Task: estimate the r²SCAN result for cerium-doped Zn2SnO4 (P4122) with Ce substituting on 3.12% of Zn sites (7.7×10²⁰ cm⁻³) (ordered neutral dopants, site CN = 4 (O neighbors), undoped-host lattice (r2SCAN), w/o SOC) (remark: not checked against measurements; the relaxation didn't fully converge).
Answer: mean energy of the lowest minority-spin Ce f level in the conduction band (above the valence band edge) 4.65 eV, bottom of the lowest minority-spin Ce f level in the conduction band (above the valence band edge) 4.41 eV, top of the lowest minority-spin Ce f level in the conduction band (above the valence band edge) 4.88 eV, filling of the lowest minority-spin Ce f level in the conduction band 0.0 % and share on Ce of the lowest minority-spin Ce f level in the conduction band 83 %